Simulation summary

| Crystal | System | Functional | Remark | Result |
|---|---|---|---|---|
| C on O's site with added H near the interface of amorphous HfO2 on amorphous In2O3 | 6.4 Å into the amorphous In2O3 from interface 1 | HISS | one site in one model; includes a wider rearrangement of the stack; an unsure charge correction; its depth differs with its charge; not checked against measurements | DFT reaction energy of passivation against H2 molecules, EF at mid-gap in amorphous In2O3 (negative values exothermic) -2.42 eV |
| an O vacancy with added 2 H near the interface of SiO2 on relaxed Si0.5Ge0.5(001) | 0.0 Å into the amorphous SiO2 from interface 1 | r2SCAN | one site in one model; not checked against measurements | ΔE_rxn for passivation at EF = (EC + EV)/2 of Si0.5Ge0.5 (molecular H2 reservoir, negative = exothermic) 0.03 eV |